Calculated properties

Crystal	Symmetry	Method	Result
In3Ga4AlSe12S8	P1	at 0 K, r2SCAN+rVV10	maximum rij^S 26.24 pm/V; maximum clamped electro-optic figure of merit n³r 726.7 pm/V; best-direction ratio of clamped n³r to the dielectric constant along the field 37.19 pm/V
triclinic AsNa2S3SbSe	#1	at 0 K, r2SCAN+rVV10	maximum rij^S 29.52 pm/V; maximum clamped electro-optic figure of merit n³r 819.5 pm/V; best-direction ratio of clamped n³r to the dielectric constant along the field 48.71 pm/V
SrYAlTiO6	R3	at 0 K, r2SCAN	maximum rij^S 8.61 pm/V; n³r^S in the optimum orientation 79.8 pm/V; highest ratio of constant-strain n³r to relative permittivity along the field 2.65 pm/V
tetragonal Ca2N11Si6Ta	#100	at 0 K, r2SCAN	maximum rij^S 1.71 pm/V; maximum clamped electro-optic figure of merit n³r 18.6 pm/V; best-direction ratio of clamped n³r to the dielectric constant along the field 1.85 pm/V
rhombohedral KO6RbTa2	#160	at 0 K, r2SCAN	maximum rij^S 73.38 pm/V; n³r^S in the optimum orientation 779.6 pm/V; highest ratio of constant-strain n³r to relative permittivity along the field 8.49 pm/V
BaYAlTiO6	Cm	at 0 K, r2SCAN	maximum rij^S 24.69 pm/V; n³r^S in the optimum orientation 266.5 pm/V; highest ratio of constant-strain n³r to relative permittivity along the field 4.40 pm/V
triclinic LiMo2NaO12V2	#1	at 0 K, r2SCAN+rVV10	maximum rij^S 94.23 pm/V; maximum clamped electro-optic figure of merit n³r 1226.0 pm/V; best-direction ratio of clamped n³r to the dielectric constant along the field 24.22 pm/V
monoclinic Be2N3Ta	#9	at 0 K, r2SCAN	maximum rij^S 1.53 pm/V; highest ratio of constant-strain n³r to relative permittivity along the field 0.74 pm/V; n³r^S in the optimum orientation 20.8 pm/V
KB18N18(N3)	Pm	at 0 K, r2SCAN+rVV10	maximum rij^S 4.79 pm/V; maximum clamped electro-optic figure of merit n³r 37.3 pm/V; best-direction ratio of clamped n³r to the dielectric constant along the field 6.11 pm/V
tetragonal KN11Si2Sr2V4	#100	at 0 K, r2SCAN	maximum rij^S 6.19 pm/V; maximum clamped electro-optic figure of merit n³r 119.6 pm/V; best-direction ratio of clamped n³r to the dielectric constant along the field 7.30 pm/V
trigonal Cu3S6Sc2Y	#157	at 0 K, r2SCAN	maximum rij^S 4.68 pm/V; n³r^S in the optimum orientation 121.6 pm/V; highest ratio of constant-strain n³r to relative permittivity along the field 10.48 pm/V
monoclinic B4K6Nb3O24Ta3	#6	at 0 K, r2SCAN	maximum rij^S 27.82 pm/V; highest ratio of constant-strain n³r to relative permittivity along the field 3.18 pm/V; n³r^S in the optimum orientation 231.6 pm/V
K2Al4SnTe8	C2	at 0 K, r2SCAN	maximum rij^S 27.37 pm/V; n³r^S in the optimum orientation 504.5 pm/V; highest ratio of constant-strain n³r to relative permittivity along the field 26.54 pm/V
rhombohedral sodium niobate	#161	at 0 K, r2SCAN+rVV10	maximum rij^S 41.71 pm/V; n³r^S in the optimum orientation 433.6 pm/V; highest ratio of constant-strain n³r to relative permittivity along the field 11.77 pm/V
triclinic Ca3F4S8Sb4Sr	#1	at 0 K, r2SCAN+rVV10	maximum rij^S 1.85 pm/V; maximum clamped electro-optic figure of merit n³r 18.8 pm/V; best-direction ratio of clamped n³r to the dielectric constant along the field 1.36 pm/V
monoclinic GaInS2Se3	#9	at 0 K, r2SCAN+rVV10	maximum rij^S 22.92 pm/V; maximum clamped electro-optic figure of merit n³r 627.1 pm/V; best-direction ratio of clamped n³r to the dielectric constant along the field 33.10 pm/V
tetragonal Ag2LiS4Sb	#121	at 0 K, r2SCAN	maximum rij^S 6.43 pm/V; maximum clamped electro-optic figure of merit n³r 106.5 pm/V; best-direction ratio of clamped n³r to the dielectric constant along the field 11.96 pm/V
monoclinic KN3O10Ti	#4	at 0 K, r2SCAN+rVV10	maximum rij^S 58.24 pm/V; maximum clamped electro-optic figure of merit n³r 272.0 pm/V; best-direction ratio of clamped n³r to the dielectric constant along the field 22.21 pm/V
K3Li2Nb5O15	P4bm	at 0 K, r2SCAN	maximum rij^S 35.34 pm/V; n³r^S in the optimum orientation 334.9 pm/V; highest ratio of constant-strain n³r to relative permittivity along the field 8.14 pm/V
rhombohedral CsGe2I6In	#146	at 0 K, r2SCAN+rVV10	maximum rij^S 67.69 pm/V; maximum clamped electro-optic figure of merit n³r 1258.3 pm/V; best-direction ratio of clamped n³r to the dielectric constant along the field 47.38 pm/V
Ni2In-type CaF2	P63/mmc	at 0 K, the Pockels tensor	maximum rij^S 0.00 pm/V; highest ratio of constant-strain n³r to relative permittivity along the field 0.00 pm/V; n³r^S in the optimum orientation 0.0 pm/V
rhombohedral rubidium tantalate	#160	at 0 K, r2SCAN	maximum rij^S 46.49 pm/V; highest ratio of constant-strain n³r to relative permittivity along the field 10.75 pm/V; n³r^S in the optimum orientation 481.5 pm/V
cubic perovskite KTO	-	at 0 K, the Pockels tensor	maximum rij^S 0.00 pm/V; highest ratio of constant-strain n³r to relative permittivity along the field 0.00 pm/V; n³r^S in the optimum orientation 0.0 pm/V
KY2BiAl2Ti2O12	P1	at 0 K, r2SCAN	maximum rij^S 22.50 pm/V; maximum clamped electro-optic figure of merit n³r 258.2 pm/V; highest ratio of constant-strain n³r to relative permittivity along the field 6.39 pm/V
tetragonal Se4SiSn	#82	at 0 K, r2SCAN	maximum rij^S 8.15 pm/V; highest ratio of constant-strain n³r to relative permittivity along the field 14.11 pm/V; n³r^S in the optimum orientation 125.0 pm/V
tetragonal Be4LiN8V3	#81	at 0 K, r2SCAN	maximum rij^S 4.22 pm/V; highest ratio of constant-strain n³r to relative permittivity along the field 5.51 pm/V; n³r^S in the optimum orientation 90.0 pm/V
tetragonal Ba2InO6V	#99	at 0 K, r2SCAN+rVV10	maximum rij^S 4.74 pm/V; maximum clamped electro-optic figure of merit n³r 50.3 pm/V; best-direction ratio of clamped n³r to the dielectric constant along the field 1.55 pm/V
monoclinic O14Si4SrTa2	#7	at 0 K, r2SCAN	maximum rij^S 40.20 pm/V; n³r^S in the optimum orientation 241.9 pm/V; highest ratio of constant-strain n³r to relative permittivity along the field 10.38 pm/V
trigonal AgCu2S6Sc3	#157	at 0 K, r2SCAN	maximum rij^S 4.30 pm/V; n³r^S in the optimum orientation 110.7 pm/V; highest ratio of constant-strain n³r to relative permittivity along the field 9.65 pm/V
NaAg7Ta8O24	R3	at 0 K, r2SCAN	maximum rij^S 0.64 pm/V; highest ratio of constant-strain n³r to relative permittivity along the field 0.55 pm/V; n³r^S in the optimum orientation 5.5 pm/V
Na2PrAsSeS3	P21	at 0 K, r2SCAN+rVV10	maximum rij^S 10.25 pm/V; maximum clamped electro-optic figure of merit n³r 159.9 pm/V; best-direction ratio of clamped n³r to the dielectric constant along the field 10.80 pm/V
SbIF2	Pca21	at 0 K, r2SCAN+D4	maximum rij^S 35.72 pm/V; maximum clamped electro-optic figure of merit n³r 461.4 pm/V; best-direction ratio of clamped n³r to the dielectric constant along the field 35.69 pm/V